Relaxed structures from a DFT study of these cases:
- W on Ga's site with added H near the interface of amorphous HfO2 on amorphous InGaZnO4
- W on Ga's site near the interface of amorphous HfO2 on amorphous InGaZnO4

They can include metastable forms and reference structures, such as a clean host or a free molecule. Learned potentials proposed many of the starting structures, and made any amorphous part.

A periodic cell (Ga19Hf40In20O160WZn20, charge +3), relaxed in r2SCAN:
260
Lattice="11 0 0 0 11 0 0 0 26.3517" pbc="T T T"
O 7.803 1.098 0.057
O 5.976 8.457 0.138
In 1.664 9.351 0.28
O 4.369 5.752 0.436
O 5.105 0.164 0.499
O 3.385 8.302 0.68
Ga 0.784 4.387 0.757
In 9.446 2.23 0.904
O 10.288 5.631 0.895
Zn 5.184 2.108 1.028
O 0.155 7.998 1.151
O 7.575 9.823 1.538
Zn 6.915 7.574 1.638
O 7.126 5.505 1.665
In 4.792 9.609 1.836
In 1.838 1.077 1.948
In 9.649 9.62 1.887
O 0.706 10.326 1.902
Zn 7.214 0.656 2.045
O 0.71 2.889 2.024
O 1.779 5.416 2.012
O 3.608 2.198 2.221
In 3.59 6.629 2.204
O 6.594 2.497 2.348
Ga 8.926 5.556 2.255
O 8.741 7.516 2.295
Ga 0.614 6.833 2.516
O 9.225 0.877 2.603
O 9.169 3.71 2.666
Zn 6.133 4.289 2.849
O 5.283 7.786 2.827
Zn 2.873 3.814 2.914
O 3.18 10.462 2.897
O 1.972 7.867 3.153
O 5.814 10.919 3.355
O 4.455 4.926 3.459
Ga 1.611 9.631 3.642
Zn 4.209 0.989 3.728
O 10.405 5.989 3.656
Zn 8.065 2.508 3.85
In 0.056 3.925 3.814
O 10.277 9.336 3.993
O 1.242 0.587 4.14
In 10.165 0.476 4.524
O 7.615 6.005 4.492
In 9.034 7.637 4.496
O 1.947 3.997 4.628
In 5.674 7.212 4.795
Ga 6.817 10.406 4.774
O 7.217 8.67 4.993
O 6.712 3.284 5.053
O 3.542 6.752 5.079
O 8.14 0.705 5.182
O 10.151 2.646 5.158
O 3.709 1.812 5.394
In 3.685 4.71 5.555
O 1.916 9.293 5.588
Ga 7.245 4.83 5.861
In 2.008 0.721 6.122
Zn 5.41 2.179 6.095
O 5.929 0.128 6.231
O 5.631 5.625 6.31
Ga 2.932 7.923 6.305
O 9.941 7.535 6.431
Zn 0.148 9.024 6.499
O 10.911 10.948 6.453
O 4.73 8.438 6.732
Ga 10.583 3.013 6.903
Ga 7.727 0.936 7.042
O 0.067 4.749 7.226
O 8.336 4.868 7.35
Ga 4.887 10.144 7.386
Ga 9.755 6.065 7.482
O 3.444 4.187 7.587
O 1.002 1.988 7.656
O 6.482 2.207 7.722
O 3.172 10.789 7.682
O 9.171 2.156 7.776
Zn 5.598 6.929 7.752
O 2.166 7.183 7.839
Zn 1.78 5.181 7.928
O 8.5 10.561 8.002
In 10.393 0.415 8.453
O 0.64 9.552 8.647
O 7.196 7.248 8.748
In 7.784 3.421 8.925
O 5.843 10.45 8.878
Zn 2.087 2.248 9.179
O 10.214 6.59 9.208
In 7.519 9.197 9.202
Ga 2.428 10.002 9.206
Zn 5.528 1.278 9.349
Ga 4.278 4.423 9.345
O 4.573 6.321 9.263
Ga 2.878 7.1 9.648
O 4.034 2.515 9.718
Ga 10.855 8.275 9.744
O 2.39 5.203 9.867
O 3.674 8.829 9.899
O 6.172 4.437 9.997
O 2.113 0.411 10.284
O 10.089 0.993 10.421
O 7.026 1.892 10.415
O 9.321 9.075 10.432
O 9.016 3.932 10.572
In 6.383 6.521 10.623
Ga 9.713 5.633 10.722
O 1.328 7.727 10.711
O 1.527 2.706 11.007
O 6.376 8.793 11.031
In 8.305 0.583 11.341
O 4.807 0.038 11.386
Zn 0.602 0.402 11.494
Ga 1.877 4.415 11.537
In 3.408 1.705 11.596
O 8.35 6.522 11.568
Zn 6.898 3.398 11.734
W 4.703 9.263 11.748
O 0.121 5.091 11.802
O 4.74 7.109 11.879
O 3.7 4.293 12.043
In 10.077 3.152 12.329
O 2.938 9.264 12.403
In 9.18 8.494 12.493
O 0.174 9.754 12.513
Ga 1.4 8.226 12.569
O 8.216 2.137 12.835
Ga 3.993 5.848 12.97
O 8.104 10.407 12.995
O 0.074 1.491 13.12
O 6.496 4.609 13.139
O 10.848 7.361 13.231
O 2.995 1.044 13.485
O 1.453 3.94 13.533
O 2.347 6.708 13.463
O 5.157 9.306 13.522
Zn 8.018 5.838 13.553
O 9.593 4.552 13.922
O 8.033 7.681 13.989
Hf 0.451 5.671 14.103
Zn 10.735 10.708 14.075
Zn 6.936 9.092 14.324
Zn 3.419 10.284 14.333
Hf 1.583 2.161 14.413
Hf 7.728 1.058 14.571
O 5.897 2.186 14.842
O 4.509 5.8 14.79
Hf 5.854 4.281 15.077
O 2.146 8.915 15.102
O 9.37 0.068 15.319
O 6.778 10.558 15.521
O 0.967 0.33 15.634
Hf 3.132 7.231 15.659
O 8.583 2.404 15.808
O 2.939 2.73 15.823
O 0.218 2.882 15.791
O 7.412 5.282 15.757
O 10.313 6.031 15.792
O 1.775 5.708 15.865
O 4.222 10.775 16.042
Hf 9.334 4.276 16.089
Hf 4.638 1.686 16.461
Hf 10.244 1.289 16.689
Hf 1.104 9.635 16.85
O 5.377 3.651 16.949
O 4.501 8.109 16.933
O 7.24 8.201 17.092
O 10.583 8.226 17.14
Hf 5.78 9.745 17.128
Hf 1.846 3.456 17.433
O 2.091 7.762 17.383
Hf 0.479 6.386 17.454
O 10.918 4.312 17.596
Hf 7.156 6.161 17.822
O 5.726 0.915 17.938
O 8.527 4.716 17.903
O 10.431 10.615 17.862
Hf 8.928 8.872 18.184
O 2.344 10.311 18.213
O 3.498 2.416 18.321
O 1.052 1.908 18.368
O 9.371 2.02 18.364
O 2.092 5.197 18.534
O 7.796 10.483 18.608
O 5.85 5.319 18.948
Hf 3.349 8.518 19.012
Hf 5.242 3.391 19.085
O 5.13 9.621 19.061
O 8.262 7.19 19.151
Hf 9.911 3.84 19.345
O 10.626 6.11 19.357
Hf 2.534 0.897 19.626
Hf 9.57 0.471 19.72
O 1.421 7.999 19.763
Hf 6.206 0.244 19.954
O 9.836 9.189 20.015
O 6.794 2.568 20.066
O 3.726 6.95 20.235
O 4.503 1.295 20.405
Hf 1.504 5.967 20.359
O 8.594 4.788 20.492
O 0.494 0.293 20.569
O 2.936 9.951 20.63
O 0.5 4.102 20.688
O 9.673 2.28 20.823
O 4.294 3.969 20.761
Hf 9.255 6.667 20.944
O 8.019 0.259 21.027
Hf 0.648 9.261 21.154
O 2.261 2.095 21.3
O 5.913 9.969 21.634
Hf 7.469 3.588 21.714
Hf 4.434 5.775 21.807
O 0.08 7.114 21.791
O 7.904 7.861 21.846
Hf 0.383 2.343 21.881
O 6.417 5.3 22.124
O 2.345 5.861 22.175
Hf 4.065 2.405 22.314
Hf 4.032 9.441 22.389
Hf 7.858 9.801 22.456
O 10.04 9.62 22.609
O 2.008 8.755 22.654
O 6.082 2.472 22.833
O 8.867 5.63 22.838
O 3.921 0.357 22.904
O 4.891 7.508 22.956
O 4.05 4.313 23.247
O 8.587 2.958 23.29
O 0.569 0.872 23.462
O 0.32 3.455 23.546
Hf 7.199 6.75 23.502
Hf 1.402 7.033 23.529
O 8.446 0.114 24.059
O 7.152 8.755 24.126
O 3.175 2.203 24.327
Hf 9.6 4.451 24.386
Hf 10.347 10.48 24.431
O 6.046 0.357 24.58
Hf 7.199 2.06 24.606
O 10.979 6.072 24.637
O 3.894 9.386 24.562
O 5.785 5.926 24.792
O 2.876 6.423 24.754
O 0.53 8.676 24.937
Hf 4.056 0.373 24.97
Hf 1.123 2.119 25.025
Hf 3.904 4.401 25.234
O 8.393 6.363 25.235
Hf 4.507 7.507 25.323
O 5.474 3.093 25.708
O 8.146 3.652 25.659
Hf 7.21 10.065 25.797
O 10.723 0.854 25.943
O 10.664 3.387 25.947
Hf 10.049 7.311 25.921
O 9.223 9.284 25.923
O 2.176 3.753 26.05
O 2.305 0.445 26.166
Zn 6.809 4.987 26.192

A periodic cell (Ga19Hf40In20O160WZn20, charge +2, net moment 1 μB), relaxed in r2SCAN:
260
Lattice="11 0 0 0 11 0 0 0 26.3517" pbc="T T T"
O 7.807 1.1 0.046
O 5.982 8.452 0.128
In 1.669 9.345 0.281
O 4.37 5.749 0.426
O 5.105 0.16 0.489
O 3.392 8.297 0.673
Ga 0.776 4.386 0.754
In 9.445 2.232 0.913
O 10.269 5.617 0.878
Zn 5.187 2.107 1.033
O 0.17 7.982 1.143
O 7.568 9.829 1.528
Zn 6.918 7.579 1.642
O 7.123 5.507 1.675
In 4.793 9.613 1.836
In 9.648 9.625 1.884
O 0.705 10.321 1.886
In 1.83 1.076 1.951
O 0.696 2.885 2.012
O 1.779 5.418 1.998
Zn 7.221 0.659 2.051
O 3.604 2.196 2.21
In 3.6 6.623 2.206
O 6.606 2.497 2.333
Ga 8.925 5.561 2.26
O 8.751 7.525 2.274
Ga 0.627 6.837 2.522
O 9.235 0.863 2.591
O 9.168 3.71 2.666
O 5.287 7.792 2.822
Zn 2.879 3.812 2.914
Zn 6.153 4.283 2.89
O 3.175 10.461 2.888
O 1.984 7.872 3.147
O 5.808 10.923 3.35
O 4.454 4.932 3.442
O 10.407 5.994 3.644
Ga 1.605 9.632 3.649
Zn 4.199 0.985 3.728
In 0.057 3.926 3.816
Zn 8.077 2.509 3.864
O 10.293 9.338 3.977
O 1.24 0.59 4.13
In 10.166 0.474 4.53
O 7.628 6.019 4.475
In 9.048 7.648 4.498
O 1.949 4.009 4.617
In 5.679 7.236 4.798
Ga 6.816 10.422 4.773
O 6.696 3.321 5.017
O 7.23 8.688 4.976
O 3.545 6.761 5.075
O 8.135 0.731 5.166
O 10.146 2.648 5.158
O 3.704 1.818 5.384
In 3.694 4.718 5.549
O 1.917 9.296 5.588
Ga 7.255 4.85 5.852
In 2.006 0.733 6.127
Zn 5.402 2.204 6.087
O 5.93 0.144 6.23
O 5.644 5.649 6.304
Ga 2.937 7.929 6.308
O 9.953 7.548 6.43
Zn 0.163 9.034 6.537
O 10.913 10.958 6.458
O 4.737 8.453 6.723
Ga 10.584 3.024 6.905
Ga 7.73 0.954 7.038
O 0.075 4.762 7.211
O 8.34 4.883 7.344
Ga 4.89 10.158 7.385
Ga 9.763 6.075 7.481
O 3.45 4.198 7.58
O 1 2 7.663
O 6.481 2.231 7.705
Zn 5.617 6.951 7.748
O 3.174 10.796 7.686
O 9.169 2.171 7.778
O 2.171 7.196 7.847
Zn 1.786 5.191 7.926
O 8.505 10.569 7.982
In 10.388 0.433 8.468
O 0.647 9.562 8.658
O 7.205 7.277 8.755
In 7.781 3.442 8.924
O 5.834 10.467 8.887
Zn 2.079 2.253 9.193
O 4.578 6.338 9.249
O 10.231 6.587 9.21
In 7.527 9.227 9.22
Ga 2.436 10.015 9.212
Zn 5.523 1.305 9.324
Ga 4.284 4.435 9.328
O 4.026 2.526 9.719
Ga 2.888 7.106 9.655
Ga 10.866 8.274 9.749
O 2.405 5.205 9.873
O 3.677 8.84 9.924
O 6.166 4.453 10
O 2.122 0.415 10.305
O 10.078 1.016 10.446
O 7.005 1.917 10.412
O 9.335 9.073 10.443
O 9.026 3.939 10.566
In 6.386 6.531 10.617
Ga 9.724 5.637 10.725
O 1.338 7.722 10.721
O 1.515 2.707 11.024
O 6.373 8.786 11.052
In 8.261 0.558 11.321
O 4.814 0.034 11.424
Zn 0.592 0.393 11.496
Ga 1.882 4.416 11.537
In 3.419 1.717 11.605
O 8.355 6.521 11.573
Zn 6.876 3.393 11.735
O 0.129 5.093 11.816
W 4.7 9.261 11.755
O 4.726 7.096 11.873
O 3.699 4.277 12.066
In 10.072 3.12 12.293
O 2.933 9.267 12.425
In 9.183 8.49 12.497
O 0.177 9.75 12.523
Ga 1.402 8.223 12.575
O 8.206 2.119 12.829
Ga 3.992 5.842 12.974
O 8.103 10.402 13.018
O 0.074 1.484 13.138
O 6.501 4.599 13.151
O 10.852 7.358 13.244
O 3.002 1.047 13.498
O 1.465 3.939 13.547
Zn 8.027 5.83 13.54
O 2.351 6.707 13.482
O 5.147 9.271 13.539
O 9.594 4.532 13.919
O 8.039 7.67 14
Hf 0.445 5.658 14.097
Zn 10.725 10.703 14.078
Zn 6.936 9.087 14.312
Zn 3.413 10.274 14.326
Hf 1.582 2.159 14.409
Hf 7.728 1.044 14.563
O 5.897 2.176 14.845
O 4.509 5.792 14.8
Hf 5.854 4.274 15.076
O 2.138 8.908 15.114
O 9.364 0.052 15.331
O 6.771 10.55 15.524
O 0.961 0.322 15.646
Hf 3.124 7.22 15.657
O 8.587 2.393 15.804
O 2.939 2.721 15.831
O 0.223 2.873 15.803
O 7.41 5.273 15.765
O 10.309 6.022 15.791
O 1.772 5.696 15.872
O 4.214 10.765 16.042
Hf 9.333 4.265 16.082
Hf 4.636 1.676 16.454
Hf 10.242 1.279 16.687
O 4.492 8.102 16.941
Hf 1.101 9.627 16.851
O 5.377 3.637 16.953
O 7.235 8.194 17.098
O 10.577 8.218 17.141
Hf 5.772 9.737 17.121
Hf 1.842 3.448 17.434
O 2.085 7.752 17.387
Hf 0.474 6.378 17.451
O 10.916 4.307 17.598
Hf 7.157 6.152 17.82
O 5.721 0.905 17.938
O 8.529 4.707 17.903
O 10.427 10.609 17.869
Hf 8.925 8.867 18.184
O 2.342 10.304 18.215
O 3.495 2.408 18.325
O 1.05 1.905 18.382
O 9.37 2.014 18.366
O 2.09 5.188 18.536
O 7.798 10.481 18.612
O 5.849 5.311 18.945
Hf 3.348 8.512 19.008
Hf 5.24 3.381 19.082
O 8.263 7.182 19.149
O 5.13 9.613 19.061
Hf 9.909 3.834 19.343
O 10.626 6.107 19.357
Hf 2.533 0.892 19.625
Hf 9.568 0.465 19.72
O 1.421 7.995 19.767
Hf 6.205 0.237 19.951
O 9.834 9.18 20.016
O 6.794 2.563 20.065
O 3.725 6.942 20.23
O 4.504 1.291 20.405
Hf 1.503 5.963 20.357
O 8.592 4.783 20.488
O 0.492 0.286 20.57
O 2.938 9.947 20.631
O 0.497 4.099 20.688
O 9.668 2.276 20.826
O 4.29 3.965 20.758
Hf 9.255 6.661 20.943
O 8.017 0.255 21.028
Hf 0.646 9.257 21.155
O 2.259 2.091 21.299
O 5.913 9.963 21.632
Hf 7.471 3.582 21.714
Hf 4.433 5.77 21.805
O 0.078 7.109 21.791
O 7.904 7.856 21.843
Hf 0.381 2.341 21.881
O 6.416 5.294 22.119
O 2.343 5.859 22.173
Hf 4.063 2.402 22.311
Hf 4.032 9.438 22.388
Hf 7.861 9.796 22.456
O 10.041 9.614 22.606
O 2.007 8.752 22.654
O 6.079 2.471 22.826
O 8.865 5.623 22.832
O 3.921 0.354 22.9
O 4.891 7.504 22.948
O 4.048 4.311 23.244
O 8.582 2.955 23.296
O 0.566 0.869 23.457
O 0.316 3.454 23.543
Hf 7.198 6.746 23.499
Hf 1.399 7.03 23.53
O 8.446 0.102 24.055
O 7.149 8.75 24.121
O 3.171 2.2 24.319
Hf 9.592 4.452 24.393
Hf 10.347 10.474 24.433
O 6.046 0.358 24.572
Hf 7.189 2.067 24.613
O 10.976 6.07 24.635
O 3.897 9.384 24.557
O 2.876 6.421 24.747
O 5.786 5.922 24.786
O 0.53 8.671 24.934
Hf 4.054 0.373 24.967
Hf 1.119 2.113 25.024
Hf 3.899 4.399 25.231
O 8.391 6.362 25.225
Hf 4.51 7.505 25.323
O 5.466 3.083 25.699
O 8.132 3.663 25.659
Hf 7.208 10.067 25.794
O 10.722 0.848 25.936
O 10.657 3.379 25.939
Hf 10.046 7.308 25.927
O 9.222 9.279 25.921
O 2.167 3.755 26.039
O 2.303 0.445 26.155
Zn 6.799 4.996 26.205

A periodic cell (Ga19HHf40In20O160WZn20, charge +4), relaxed in r2SCAN:
261
Lattice="11 0 0 0 11 0 0 0 26.3517" pbc="T T T"
O 7.786 1.099 0.054
O 5.969 8.461 0.14
In 1.659 9.357 0.282
O 4.361 5.756 0.441
O 5.099 0.168 0.504
O 3.378 8.303 0.687
Ga 0.782 4.396 0.764
In 9.415 2.248 0.89
O 10.286 5.643 0.896
Zn 5.179 2.115 1.028
O 0.155 8.007 1.152
O 7.558 9.833 1.546
Zn 6.91 7.571 1.633
O 7.12 5.506 1.677
In 4.795 9.612 1.841
In 1.831 1.089 1.936
In 9.639 9.633 1.88
O 0.694 10.339 1.899
O 0.73 2.908 2.037
O 1.775 5.427 2.023
Zn 7.196 0.655 2.062
O 3.606 2.207 2.223
In 3.586 6.636 2.211
O 6.597 2.501 2.331
Ga 8.924 5.567 2.253
O 8.737 7.528 2.286
Ga 0.611 6.847 2.519
O 9.214 0.899 2.601
O 9.182 3.725 2.654
O 5.285 7.792 2.826
Zn 2.871 3.817 2.93
Zn 6.133 4.287 2.877
O 3.171 10.466 2.877
O 1.965 7.874 3.175
O 5.804 10.921 3.397
O 4.449 4.941 3.472
Ga 1.604 9.645 3.631
Zn 4.185 0.983 3.714
O 10.4 6.004 3.657
Zn 8.086 2.517 3.814
In 0.068 3.948 3.812
O 10.277 9.353 3.989
O 1.246 0.593 4.14
In 10.169 0.492 4.508
O 7.618 6.032 4.493
In 9.037 7.656 4.489
O 1.956 4.017 4.655
In 5.698 7.224 4.788
Ga 6.803 10.418 4.82
O 6.722 3.332 4.988
O 7.222 8.686 5.021
O 10.166 2.656 5.147
O 3.579 6.806 5.097
O 8.138 0.725 5.174
O 3.724 1.777 5.401
In 3.689 4.757 5.565
O 1.929 9.332 5.597
Ga 7.254 4.851 5.858
Zn 5.44 2.201 5.999
In 2.016 0.7 6.122
O 5.972 0.138 6.328
O 5.641 5.641 6.32
Ga 2.951 7.971 6.319
O 9.956 7.556 6.418
Zn 0.152 9.042 6.481
O 10.886 10.96 6.452
O 4.732 8.49 6.802
Ga 10.626 3.021 6.881
Ga 7.778 0.997 7.017
O 0.083 4.758 7.222
O 8.357 4.907 7.336
Ga 9.788 6.088 7.464
Ga 4.876 10.189 7.467
O 1.025 1.988 7.649
O 6.548 2.336 7.618
O 3.473 4.212 7.602
O 3.163 10.821 7.723
O 9.209 2.18 7.764
Zn 5.567 6.942 7.757
O 2.176 7.18 7.824
Zn 1.795 5.181 7.914
O 8.461 10.635 8.062
In 10.408 0.428 8.454
O 7.196 7.298 8.702
O 0.645 9.571 8.652
In 7.861 3.477 8.908
O 5.773 10.585 9.021
Zn 5.585 1.534 9.132
Zn 2.089 2.244 9.18
O 10.237 6.619 9.194
In 7.503 9.233 9.209
Ga 2.442 9.966 9.233
O 4.599 6.334 9.328
Ga 4.267 4.454 9.381
Ga 2.867 7.118 9.627
O 4.041 2.532 9.724
Ga 10.855 8.304 9.749
O 2.381 5.22 9.861
O 3.673 8.795 9.904
O 6.204 4.434 9.983
O 2.141 0.386 10.306
O 10.117 1.039 10.413
O 7.043 1.918 10.355
O 9.318 9.104 10.426
H 5.218 10.744 10.404
O 9.098 3.951 10.528
In 6.459 6.501 10.564
Ga 9.781 5.651 10.707
O 1.321 7.749 10.726
O 1.577 2.681 11.02
O 6.427 8.759 11.034
In 8.316 0.614 11.302
O 4.907 10.899 11.375
Zn 0.61 0.44 11.496
Ga 1.897 4.398 11.531
O 8.38 6.506 11.537
In 3.452 1.593 11.552
Zn 6.85 3.376 11.72
O 0.153 5.094 11.818
O 3.737 4.326 11.982
O 4.83 7.072 11.994
W 4.825 9.009 12.018
In 10.047 3.146 12.306
In 9.133 8.526 12.473
O 3.048 9.198 12.536
O 0.25 9.783 12.508
Ga 1.397 8.239 12.571
O 8.173 2.16 12.805
Ga 3.972 5.783 13.031
O 8.239 10.463 12.975
O 0.061 1.518 13.131
O 6.474 4.6 13.126
O 10.833 7.386 13.226
O 3 1.036 13.46
O 1.513 3.972 13.533
Zn 8.041 5.772 13.496
O 2.357 6.715 13.466
O 5.38 9.233 13.65
O 9.608 4.532 13.906
O 8.02 7.61 13.908
Hf 0.441 5.684 14.086
Zn 10.723 10.711 14.057
Hf 1.589 2.189 14.388
Zn 3.273 10.323 14.394
Hf 7.742 0.986 14.54
O 5.912 2.153 14.843
O 4.5 5.764 14.829
Zn 7.354 8.808 15.043
Hf 5.874 4.249 15.072
O 2.117 8.891 15.126
O 9.38 0.003 15.343
O 0.981 0.314 15.628
O 6.819 10.533 15.582
O 7.419 5.27 15.741
Hf 3.116 7.218 15.691
O 8.618 2.369 15.751
O 2.944 2.734 15.81
O 0.238 2.877 15.783
O 10.292 6.018 15.777
O 1.754 5.704 15.862
O 4.22 10.786 16.016
Hf 9.332 4.252 16.076
Hf 4.631 1.709 16.459
Hf 10.256 1.279 16.685
Hf 1.077 9.626 16.869
O 5.401 3.63 16.951
O 4.473 8.118 16.959
O 7.243 8.204 16.995
O 10.546 8.217 17.136
Hf 5.694 9.803 17.156
Hf 1.83 3.454 17.424
O 2.06 7.751 17.398
Hf 0.449 6.375 17.452
O 10.894 4.301 17.588
Hf 7.144 6.123 17.821
O 5.677 0.88 17.944
O 8.504 4.688 17.891
O 10.423 10.61 17.878
Hf 8.928 8.879 18.222
O 2.345 10.306 18.206
O 1.042 1.895 18.346
O 3.485 2.424 18.314
O 9.364 2.016 18.35
O 2.058 5.193 18.528
O 7.773 10.474 18.624
O 5.832 5.306 18.943
Hf 3.322 8.508 19.034
Hf 5.219 3.38 19.105
O 8.208 7.199 19.133
O 5.118 9.599 19.094
Hf 9.891 3.841 19.348
O 10.593 6.113 19.348
Hf 2.516 0.894 19.628
Hf 9.551 0.485 19.725
O 1.395 8.006 19.771
Hf 6.191 0.237 19.984
O 9.817 9.174 20.026
O 6.778 2.557 20.068
O 3.688 6.926 20.235
O 4.484 1.298 20.402
Hf 1.482 5.971 20.363
O 8.564 4.793 20.479
O 0.474 0.293 20.564
O 2.915 9.954 20.637
O 0.478 4.106 20.683
O 9.655 2.287 20.82
O 4.281 3.97 20.77
Hf 9.232 6.668 20.949
O 8.011 0.26 21.038
Hf 0.633 9.265 21.173
O 2.242 2.098 21.296
Hf 7.449 3.594 21.72
O 5.9 9.98 21.652
Hf 4.412 5.776 21.824
O 0.06 7.111 21.79
O 7.885 7.864 21.845
Hf 0.367 2.348 21.885
O 6.398 5.303 22.129
O 2.319 5.854 22.18
Hf 4.045 2.407 22.323
Hf 4.015 9.444 22.404
Hf 7.85 9.802 22.47
O 10.029 9.621 22.614
O 1.995 8.752 22.659
O 6.063 2.472 22.829
O 8.854 5.632 22.831
O 3.902 0.36 22.909
O 4.874 7.513 22.955
O 8.565 2.969 23.295
O 4.033 4.315 23.254
O 0.555 0.878 23.461
O 0.304 3.462 23.546
Hf 7.187 6.752 23.507
Hf 1.387 7.029 23.537
O 8.436 0.114 24.064
O 7.145 8.753 24.132
O 3.162 2.207 24.33
Hf 9.585 4.459 24.394
Hf 10.337 10.487 24.44
O 6.033 0.358 24.578
Hf 7.179 2.065 24.611
O 10.964 6.076 24.64
O 3.88 9.39 24.569
O 5.775 5.93 24.796
O 2.866 6.425 24.756
O 0.518 8.68 24.94
Hf 4.045 0.379 24.976
Hf 1.11 2.128 25.026
Hf 3.894 4.406 25.242
O 8.386 6.357 25.234
Hf 4.495 7.51 25.334
O 5.465 3.094 25.703
O 8.138 3.65 25.673
Hf 7.198 10.073 25.802
O 10.709 0.866 25.944
Hf 10.04 7.318 25.928
O 9.212 9.291 25.934
O 10.658 3.399 25.952
O 2.168 3.758 26.052
O 2.292 0.452 26.165
Zn 6.798 4.989 26.203
